DFT results

With r2SCAN+rVV10, we obtain for AgAsSe₃F₆ [C2/m] (remark: elastically unstable) a calculated density of 4.83 g/cm³. Calculations on NiIrZnGa [F-43m] with r²SCAN yield a calculated density of 12.5 g/cm³.